Calculated properties

ZnMg<sub>2</sub>BN<sub>3</sub> in P6<sub>3</sub>/mmc, #194, V<sub>N</sub><sup>×</sup> defect; r2SCAN meta-GGA; change of the net moment by a vacancy 0.59 μB
TaTl<sub>3</sub>S<sub>4</sub> in I-43m, #217, V<sub>S</sub><sup>×</sup> defect; r2SCAN meta-GGA; change of the net moment by a vacancy 0.00 μB
Sn<sub>3</sub>BaS<sub>4</sub> in Pm, #6, V<sub>S</sub><sup>×</sup> defect; HSE06+D3; change of the net moment by a vacancy 0.00 μB
Ir<sub>2</sub>ScO<sub>6</sub> in P-31m, #162, V<sub>O</sub><sup>×</sup> defect; r2SCAN meta-GGA; change of the net moment by a vacancy 0.38 μB